Simulation summary

Q: What does CCSD(T) embedded in RPA+ give for Sb migration by the interstitial mechanism in AlAs (zinc-blende, charge -1) (remark: In r2SCAN a form with the displaced host atom further from the guest, or the host further rearranged, lies up to 0.6 eV below the lowest compact form)?
A: The migration barrier (in all three dimensions) is 0.73 eV.

Task: estimate the r2SCAN+rVV10 result for a (001)-oriented surface of ordered Mg₀.₂Hg₀.₄Cd₀.₄Te (space group I-4m2) (outermost layer half a plane of Hg, subsurface Te and Hg and, on the other side, outermost layer half a plane of Hg, subsurface Te and Cd).
Answer: mean surface energy 0.23 J/m² and mean tensile surface stress averaged over directions 0.3 N/m

Task: estimate the r2SCAN with HSE06 band edges result for interstitial H in Ag2Ta4O11 (space group R-3c) (in equilibrium with the phases into which the crystal would decompose).
Answer: formation energy with Fermi level in mid gap 0.77 eV

Q: What does r2SCAN with HSE06 band edges give for a magnesium-for-aluminum substitution in aluminum(III) oxide (space group Pna2₁) (Wyck. 4a, frac. coords. 0.18 0.66 0.01) (remark: further charges may be stable)?
A: The zero phonon line (electron capture at charge 0) is 5.05 eV, the relaxation energy (electron capture at charge 0) is 1.45 eV, the mean phonon energy (electron capture at charge 0) is 75 meV, the lower bound on the Huang Rhys factor (electron capture at charge 0) is 19.4, the classical barrier to nonradiative capture (electron capture at charge 0) is 2.23 eV and the emission peak if radiative (electron capture at charge 0) is 3.60 eV.

Q: What does HSE give for a complex of a magnesium-for-aluminum substitution and a calcium-for-aluminum substitution in w-aluminium nitride (remark: shallow levels aren't counted)?
A: The highest stable charge is 1 e and the lowest stable charge is -2 e.

Q: What does r2SCAN+U give for the (110) surface of BaMn2Si2O7 (space group C2/c) (ending in O over O and O)?
A: The filled surface states above valence top is 0.39 eV and the tensile surface stress averaged over directions is 0.3 N/m.

Task: estimate the r²SCAN result for a single scandium impurity atom in SrPdIn₂ (space group Cmcm) (remark: it replaces Sr).
Answer: heat of solution at saturation 0.63 eV and change of volume -14.6 Å³ per solute atom

Q: What does r²SCAN give for the (111) surface of BaCu3O4 (space group Cmmm) (ending in O over Cu, from the bulk band edges)?
A: The electron affinity is 3.61 eV.